Al2Ti6C (space group P4/mmm) by DFT-PBEsol → formation energy -0.47 eV per atom
LuSr2PO6 (space group Fm-3m), started as C2/m by TPSS → volume 11.7 Å³ per atom